HSE run on ordered CuInS0.5Te1.5 [C2, No. 5] finished: ΔHf = -0.5 eV per atom
GGA-PBEsol run on MgNiO2 (magnesium nickel oxide) [I41/amd, No. 141], +1% biaxial strain in the (001) plane (remark: not the ground state) finished: volume per atom = 9 Å^3/atom
r²SCAN run on KAl2F7 (potassium aluminum fluoride) [Cmmm, No. 65] finished: volume per atom = 11 Å^3/atom
WC run on Sr-Pd-Cd compound SrPdCd [P-6m2, No. 187] (remark: doubtful) finished: Fermi-surface average of vF = 6.370 10⁵ m/s
GFN1-xTB (tight binding) run on TiSi5C6 [P3m1, No. 156] finished: directional harmonic mean hole mass ⟨1/mh*⟩⁻¹ = 1.308 mₑ
GGA-PBEsol run on ScGaAlN3 (scandium gallium aluminum nitride) [Imm2, No. 44], -2% biaxial strain in the (001) plane finished: E(ε) − E(0) = 13.54 meV/atom, half-trace of the in-plane stress tensor (compression negative) = -11.08 GPa
WC run on barium aluminum niobate [Fm-3m, No. 225] finished: computed Eg (direct) = 3.002 eV
MACE-MPA-0 (machine-learned potential) run on Na2HOCl [P21/m, No. 11] finished: K0 = 24 GPa